First-principles data

compound, system, functional, highest q_Hirshfeld among the CH groups [e]
gaseous PhPO3H2, name: phenylphosphonic acid, ωB97X-D3(BJ), 0.04